{"formula": "Au5CuBi", "sg": "P4/mmm", "case": "Ge substituting for Bi, 1 in 4", "xc": "PBEsol", "substitution energy [eV]": 0.6}